Simulation summary

We ran LDA on monoclinic (P21/c) Hf0.5Zr0.5O2 with Gd on 6.25% of the cation sites and compensating vacancies on 1.56% of the O sites (clamped to the polar phase's (001) plane at +1% biaxial strain, in its own lowest orientation, one quasi-random Hf15Zr15Gd2O63 cell) (remark: not checked against measurements) and found that its orientationally averaged static dielectric constant, clamped cell is 18.6, its clamped out-of-plane static dielectric constant with the long axis normal to the film and the 2-fold axis in-plane is 15.6, its one third of the trace of the optical dielectric tensor is 5.08, its minimum principal static dielectric constant (clamped, constant strain) is 15.4, its middle eigenvalue of the static dielectric tensor at fixed strain is 19.9 and its highest principal component of the static clamped-strain permittivity is 20.6.
When a P_O center in monoclinic hafnia (P2_1/c) (on the O site with 3 Hf neighbours at a mean 2.08 Å, net spin 1 μB at charge +2 and 0 μB at charge +1, in a metastable form at charge +1) is calculated with DD-r2SCAN (remark: it has rearranged away from the named sites; one charge is never the lowest (negative U); such values missed their lab check), the vertical photoluminescence energy for electron capture at charge +2 is 2.45 eV and the vertical photoionization energy for electron emission from charge state +1 is 4.46 eV.
We ran RPBE//rev-vdW-DF2 on Si2Cl6* on Si-terminated TiSi(210) (cell axes b < c < a) (remark: the same calculation in rev-vdW-DF2 missed its lab check) and found that its ΔE_ads (negative for stable adsorption) is 0.55 eV and its energy of formation from HCl(g), SiH4(g) and H2(g) is -3.46 eV.
We ran r2SCAN+rVV10//rev-vdW-DF2 on Al(iPr-amd)Cl adsorbed on Al/Co-terminated CoAl(110) (iPr-amd: N,N'-diisopropylacetamidinate) (remark: the same calculation in rev-vdW-DF2 missed its lab check; the program warned about an electronic state; the slab's lower magnetic state isn't used) and found that its ΔE_form, energy zero set by solid Al and CH4, NH3, HCl and H2 gases is 2.85 eV.
We ran ωB97M-V//ωB97X-D3(BJ) on the gas-phase ion-pair dissociation e⁻ + GeF(OH) → Ge(OH)⁺ + F⁻ + e⁻ (remark: not checked against measurements) and found that its minimum energy thermochemically required for the reaction at 0 K is 9.11 eV.
We ran rev-vdW-DF2 on the reaction RhCl(CO)2* + AlCl2* → Rh(CO)2* + AlCl3* on Al/Rh-terminated RhAl(110) (remark: this method puts whole depositions too far uphill) and found that its energy of reaction with all species adsorbed separately is -0.57 eV.
We ran r2SCAN-D4//ωB97X-D3(BJ) on the gas-phase dissociative ionization e⁻ + SiMe2Ph → SiMe2⁺ + Ph + 2 e⁻ (remark: not checked against measurements) and found that its minimum energy thermochemically required for the reaction at 0 K is 10.77 eV.
When a Ga atom (neighbours O at 1.88, 1.91, 1.92 and 2.04 Å; H at 1.74 Å; nearest metal Zn at 2.90 Å; 1.74 Å from the defect) at an O vacancy holding one H (charge +1; as H on metal; the missing O was bonded to 1 In, 1 Ga and 2 Zn; nearest metals Ga at 1.9 Å, Zn at 2.0 Å, In at 2.5 Å, Zn at 2.6 Å and Zn at 3.3 Å) in amorphous indium gallium zinc oxide with an atomic ratio of In:Ga:Zn = 1:1:4 is calculated with r2SCAN ΔSCF (remark: not checked against measurements; a learned potential made the glass; without the cell's charged background, about 0.2 eV higher per unit of positive charge), the E_B(Ga 2p) − ⟨E_B(Ga 2p, defect-free film)⟩ is 0.31 eV.
We ran r2SCAN+rVV10 on GaEt3 adsorbed on Si(100)-(2×1), with one NH2 and one H on each dimer, and every NH2 on the same side of the row (coverage 0.85 per nm², intact) and found that its E_def(surface) is 0.18 eV, its adsorbate contribution to the deformation energy is 0.25 eV, its interaction energy between the distorted adsorbate and distorted surface is -1.53 eV and its nonlocal dispersion contribution to the adsorption energy is -0.44 eV.
When a-In-Ga-Zn-O (In:Ga:Zn = 5:1:6) containing an F_i defect (at a site where it rests at charge -1 as a fluoride ion, with F bonded to Zn at 1.95 Å, Zn at 2.10 Å, Zn at 2.32 Å, Fermi level at the conduction band minimum, against ½F2) is calculated with HISS (remark: a learned potential made the glass; not checked against measurements; one site in one model), the E_form, charge state -1 is -3.56 eV.
We ran transition-state theory on r2SCAN+rVV10 on the reaction PhSH → SPh* + H* (by S-H scission, opening one of the surface's Si-O bonds; PhSH = benzenethiol) on methylated amorphous SiO2 (a model of SiOCH), with 2.8 Si-CH3 and 1.4 OH per nm² (1.45 nm² cell, gas at 10 Pa) (remark: this method missed its lab check on sticking probabilities; one patch of a glass that a learned potential made; the saddle may be that of another motion; the slab may have a lower form; with estimated vibrations) and found that its log10 of the forward prefactor in s⁻¹ at 250 °C, with the adsorbed state as the initial state is 11.8 and its base-10 logarithm of the unimolecular rate constant from the adsorbed state in s⁻¹ at 250 °C is -9.6.
We ran transition-state theory with Eckart tunneling on PBE0-D3(BJ)//ωB97X-D3(BJ) on the gas-phase protolysis Ru(C2H5)Cp(CO)2 + HI → RuCpI(CO)2 + C2H6 (remark: the same calculation in ωB97M-V missed its lab check on rates) and found that its log₁₀[k_∞(100 °C)/(cm³ molec⁻¹ s⁻¹)] is -20.7, its log₁₀[k_∞(200 °C)/(cm³ molec⁻¹ s⁻¹)] is -19.3, its log₁₀[k_∞(300 °C)/(cm³ molec⁻¹ s⁻¹)] is -18.4 and its log₁₀[k_∞(400 °C)/(cm³ molec⁻¹ s⁻¹)] is -17.6.
When gaseous IrCl2Br2 (name: dibromodichloroiridium) is calculated with ωB97M-V//ωB97X-D3(BJ) (remark: a ground state's spin is unsure), the change in electronic energy from doublet to quartet is 0.05 eV.
When the gas-phase DEA reaction CHCl + e⁻ → CCl + H⁻ is calculated with PBE0-D3(BJ)//ωB97X-D3(BJ) (remark: not checked against measurements; a ground state's spin is unsure), the minimum energy thermochemically required for the reaction at 0 K is 2.63 eV.
When the reaction Si-Si + H2O → Si-OH + H-Si of one molecule with one Si-Si bond in amorphous SiOₓ with x = 1.75 (modelled as Si40O70) (at one 2.32 Å bond picked for a low transition state and as typical, with the attacked Si bonded to 3 O and 1 Si, and the leaving Si to 3 O and 1 Si at angles of 103°, 111° and 119° to the bond) is calculated with PBE0-D3(BJ) on r2SCAN+rVV10 geometries (remark: the same calculation in r2SCAN+rVV10 missed its lab check on reaction energies; the glass is a bond-switching model; other bonds change too), the product-state energy with the free molecule plus empty glass as the zero of energy (negative = more stable) is -0.27 eV.
When the fcc Cu(111) / 4 atomic planes of rock-salt TaC(001) / fcc Cu(111) junction (listed from the bottom up, matched at 9:5:9 surface cells, strained by up to 1.3%, each crystal's close-packed rows turned from the last one's by 16° then 16°, the two leads aligned) is calculated with PBEsol (remark: the same calculation in r2SCAN missed its lab check; an idealized interface), the work of adhesion per unit area of the upper Cu to the TaC is 2.13 J m⁻².
We ran r2SCAN+rVV10//rev-vdW-DF2 on adsorbed HF on the Mo–Si-terminated t-MoSi2(110) surface (t = tetragonal) (remark: the same calculation in rev-vdW-DF2 missed its lab check on binding energies) and found that its ΔG_ads (harmonic approximation, 200 °C, 10 Pa) is 0.54 eV, its ΔG_ads (harmonic approximation, 300 °C, 10 Pa) is 0.74 eV and its ΔG_ads (harmonic approximation, 400 °C, 10 Pa) is 0.94 eV.
We ran DD-RSH-CAM on interstitial F in ferroelectric LiTaO3 (R3c) and found that its F–Li nearest-neighbour bond length for charge -1 is 1.78 Å.
When the InCl3/CoSi2(111) adsorption system, bare substrate with Si-Co-Si trilayer termination (coverage 0.91 per nm², intact) is calculated with r2SCAN+rVV10 (remark: at best metastable, as a reacted form is lower in r2SCAN+rVV10), the Bader charge on the adsorbate (net, positive for electron loss) is -0.82 e and the adsorption-induced work function change is 0.26 eV.
When a bilayer of α-In2Se3 (fourfold side up) on α-In2Se3 (fourfold side down) in AbBcA BaCcB stacking (at +2% biaxial strain, sites lettered from the bottom, anions in capitals) is calculated with HSE06 on r2SCAN+rVV10 geometries (remark: not checked against measurements), the E_VBM − E_vac (top-side vacuum, k at 0.42 of Γ→K) is -5.554 eV, the fraction of the VBM state localized on layer 1 from the bottom is 50 %, the fraction of the VBM state localized on layer 2 from the bottom is 50 %, the zone-center conduction-band minimum (CBM) measured from the upper-surface vacuum level is -4.371 eV, the layer 1 character of the conduction-band minimum (bottom layer = 1) is 50 % and the layer 2 character of the conduction-band minimum (bottom layer = 1) is 50 %.
We ran PBEsol on rescaled r2SCAN geometries on a freestanding nanowire (growth direction [111], diameter 1.73 nm) of niobium (Nb) (Im-3m) (37 atoms per repeat) (remark: functionals differ widely on its moments; its moments gain little, and may vanish with more k-points) and found that its electronic density of states at the Fermi energy, N(E_F) is 1.20 states/(eV atom).
When a Zn atom (neighbours O at 1.94, 1.98 and 2.06 Å; H at 1.72 and 1.74 Å; nearest metal Zn at 2.71 Å; 1.72 Å from the defect) at an O vacancy holding two H (charge +1; as two H on metals; the missing O was bonded to 1 Ga and 3 Zn; nearest metals Zn at 1.8 Å, Zn at 1.9 Å, Zn at 2.6 Å, Ga at 3.1 Å and In at 3.4 Å) in amorphous-phase InGaZnO4 is calculated with HSE06 on r2SCAN geometries (remark: a learned potential made the glass; the structure isn't a minimum in HSE06; this form is never the stable one in HSE06), the s-projected atomic spin population (PAW sphere) is -0.012 electrons, the spin-up minus spin-down p occupancy of the atom's PAW sphere is 0.001 electrons and the net spin of d character in the atom's projector augmented-wave sphere is 0.069 electrons.
We ran HSE06 ΔSCF on r2SCAN geometries on a Rh_Ge center in germanium (Ge) (at the measured lattice, charge +1, atom: Ge with 1 Rh at 2.37 Å and 3 Ge at 2.48 Å, 2.4 Å from the defect) (remark: such values missed their lab check; one k-point can split like atoms by about 0.3 eV) and found that its ΔBE(Ge 2p) vs. defect-free bulk is 0.14 eV.
When the reaction W(CH3NCH2)(N(CH3)2)* → W(N(CH3)2)* + CH3NCH2* on Si-terminated tetragonal WSi2(112) is calculated with harmonic transition-state theory on RPBE//rev-vdW-DF2 (remark: the surface itself rearranges; a much lower path may exist; an earlier saddle may be higher), the base-10 logarithm of the per-site reverse rate constant in s⁻¹ at 300 °C and unit coverages is 5.7.